Calculated properties

With DFT-LDA, we obtain for an antimony atom occupying an indium lattice site (Sb_In) in wolframite-type indium orthovanadate (P2/c, No. 13) (1/4 substitution) (remark: doubtful: it includes the strain energy of another functional's geometry) a substitutional energy of 1.03 eV.

Calculations on an arsenic atom occupying a bismuth lattice site (As_Bi) in Mg2InBi (P4/mmm, No. 123) (1/8 substitution) with PET-MAD-S 1.6 (machine-learned potential) yield a substitutional energy of -0.16 eV.

Calculations on a copper atom occupying a platinum lattice site (Cu_Pt) in Sc3Pt2Au (P4/mmm, No. 123) (1/8 substitution) with PET-OMAD-S (machine-learned potential) yield a substitutional energy of 1.67 eV.

With MS1, we obtain for Pb substituting for Li in LiNb3O8 (Cm) (1 in 4) (remark: doubtful: it includes the strain energy of another functional's geometry) a substitutional energy of 3.53 eV.

With OFR2, we obtain for Sn substituting for Bi in Pt2BiSe3 (R-3m) (1 in 4) (remark: doubtful: it includes the strain energy of another functional's geometry) a substitutional energy of -0.17 eV.

Calculations on a chlorine atom occupying a selenium lattice site (Cl_Se) in Zn3S2Se (P3m1, No. 156) (1/4 substitution) with r2SCAN meta-GGA yield a substitutional energy of 1.60 eV.

With optB88-vdW, we obtain for an indium atom occupying a titanium lattice site (In_Ti) in D022 titanium trialuminide (1/16 substitution) (remark: doubtful: it includes the strain energy of another functional's geometry) a substitutional energy of 3.08 eV.

With rev-vdW-DF2, we obtain for an antimony atom occupying an arsenic lattice site (Sb_As) in Sr2Ru2As2N (C2/m, No. 12) (1/8 substitution) (remark: doubtful: it includes the strain energy of another functional's geometry) a substitutional energy of 0.76 eV.

Calculations on O substituting for F in SnFBr (P21/m) (1 in 12) with rVV10 (remark: doubtful: it relaxed to a cell whose proportions differ from the given one's by over 8%) yield a substitutional energy of 1.91 eV.

Calculations on an arsenic atom occupying a germanium lattice site (As_Ge) in YNi2GeP (I4mm, No. 107) (1/5 substitution) with r2SCAN meta-GGA yield a substitutional energy of -0.25 eV.

With SCAN+rVV10, we obtain for an indium atom occupying a silicon lattice site (In_Si) (4-fold site) in Sr2Zn4GeSi3 (P-4m2, No. 115) (1/12 substitution) (remark: doubtful: it includes the strain energy of another functional's geometry) a substitutional energy of -0.22 eV.

Calculations on Ga substituting for Si (site 1 of 2) in Ta2MoSi2C5 (P3m1) (1 in 8) with DFT (PBEsol) yield a substitutional energy of 0.78 eV.

Calculations on Co substituting for Ni in Zr2NiGe2 (C2/m) (1 in 6) with optPBE-vdW (remark: doubtful: it includes the strain energy of another functional's geometry) yield a substitutional energy of 0.18 eV.

Calculations on a ruthenium atom occupying a tin lattice site (Ru_Sn) in stannite Cu2HgSnSe4 (I-42m, No. 121) (1/5 substitution) with HSE06 hybrid DFT (remark: doubtful: it includes the strain energy of another functional's geometry) yield a substitutional energy of 1.47 eV.

Calculations on a nickel atom occupying a zinc lattice site (Ni_Zn) (8-fold site) in Ca5Zn3 (Fmmm, No. 69) (1/12 substitution) with r2SCAN meta-GGA (remark: doubtful) yield a substitutional energy of 0.86 eV.

Calculations on an indium atom occupying a silver lattice site (In_Ag) in MoPd9Ag2 (P4/mmm, No. 123) (1/4 substitution) with r2SCAN meta-GGA yield a substitutional energy of -1.84 eV.